DFT results

Crystal, Space group, Case, Theory, Calculated band gap [eV], measured
SrPbTi₂O₆, P4/mmm, P4/mmm order with 33% unlike pairs, mBJ, 2.7, Pb0.5Sr0.5TiO3 (alloy): optical gap 3.55 eV (film)
ordered AlP₀.₇₅As₀.₂₅, R3̄m, -, r2SCAN, 0.0, -
SiCO₄, C222₁, -3.6% uniaxial strain along [001], PBE+D3, 6.5, -
MgBeO₂, P3m1, "+1.5% uniaxial strain along [1-100], other dimensions held", HSE06@PBE, 6.2, -